First-principles data

Calculations on Hf2SbTe2 [P21/m] with r2SCAN+rVV10 yield a Hf 5d projected DOS at the Fermi level (states/eV per Hf atom) of 0.93, a Sb 5s projected DOS at the Fermi level (states/eV per Sb atom) of 0.009, a Sb 5p projected DOS at the Fermi level (states/eV per Sb atom) of 0.18, a Te 5s projected DOS at the Fermi level (states/eV per Te atom) of 0.006 and a Te 5p projected DOS at the Fermi level (states/eV per Te atom) of 0.15. With r2SCAN shifted to the HSE06 gap, we obtain for LaAc2NpO8 [P2/m] a refractive index n for 589 nm light polarised at 34° to the c axis of 2.40, a refractive index along the b axis at 589 nm of 2.49 and a n (λ = 589 nm, E at 39° to a) of 2.55. With r2SCAN+U, we obtain for La₃CeO₆ [R3̄] a principal component of the electric field gradient at the lanthanum site of -15.0 ×10²¹ V/m², a ηQ(La) of 0.40, a La quadrupolar coupling constant CQ (absolute value) of 74.9 MHz and a La NQR frequency ν_NQR (highest line) of 15.8 MHz. With DFT (r2SCAN), we obtain for ScPt₂ [I4₁/amd] a CIELAB lightness L* of 78, a CIE a* of 0.00, a b* coordinate in CIELAB colour space of 0.00 and a chroma in the CIE L*a*b* colour space of 1.